Calculated properties

When Al₂In₄Sb₃As₃ [P4̄m2] is calculated with DFT (r2SCAN), the formation energy is -0.32 eV/atom.